Ru₂IrNi₂Al₅ (P4mm)
functional: PBEsol
bulk modulus: 203 GPa

Si₅C₃ (R3m), [0001] axis strained by +2%, remaining dimensions unchanged
functional: HSE06
calculated band gap: 0.00 eV